Computed values

Q: What does r2SCAN on r2SCAN+rVV10 geometries give for a C atom (in C4H13N2Zr; bonded to 3 H and N; C-N 1.45 Å; one of 3 alike) of the adsorbed product of the step O-Zr(NMe2)3* → O-ZrH(NMe2)2* + MeN=CH2 (earlier: Zr(NMe2)4 binds at O-H and loses NMe2 as HNMe2) on α-cristobalite SiO2 (101) with silanol number αOH = 4.9 nm⁻² (single silanols) (coverage = 0.61/nm2) (remark: the product may have lower forms)?
A: The ground-state Bader charge of C is 0.38 e, the Bader charge on core-ionised C, counting the hole's positive charge is -0.72 e, the ΔN_Bader of the adsorbate (core-hole state minus ground state, overestimates charge transfer) is 0.10 and the range (max − min) of C 1s shifts over like atoms in the initial-state approximation is 0.27 eV.